a-InGaZnO₄ (low density, 4.75 g/cc), Ga atom (bonded to 4 O at 1.83 to 1.90 Å) (the higher in coupling of 2 such), pristine structure from quench run 3 | r²SCAN (remark: such values missed their lab check; a learned potential made the glass; the sign means little, as η is near 1) | ⁷¹Ga quadrupole coupling C_Q (eQV_zz/h) -17.6 MHz | asymmetry η_Q of the quadrupole coupling tensor 0.95